DFT results

## alpha-Al2O3 (R-3c), interstitial Pd, in the lowest form on its migration path
r²SCAN results
remark: not checked against measurements
relaxation volume (charge 0): 18.9 Å³

## fluorite-type cobalt disilicide, cobalt vacancy
RPBE results
remark: not checked against measurements
relaxation volume: -4.8 Å³
slope of the formation energy with tensile biaxial strain in the (001) plane: 39 meV/%
slope of the formation energy with tensile strain under uniaxial stress along [100]: 12 meV/%